Calculated properties

r2SCAN gives Al replacing Pt in Ga$_{2}$CuPtY [P4/nmm] (1 in 6) a cell length a of 4.172 angstrom, a lattice parameter c of 10.22 angstrom, a mean distance between the dopant and its 5 nearest neighbours of 2.560 angstrom and a lattice volume change on a per-atom basis of 0.186 %. r2SCAN gives Ni replacing Ru in Ru$_{2}$SrO$_{6}$ [P-31m] (1 in 6) a cell length a of 5.182 angstrom, a lattice parameter c of 5.185 angstrom, a mean distance between the dopant and its 6 nearest neighbours of 1.869 angstrom and a lattice volume change on a per-atom basis of -1.923 %.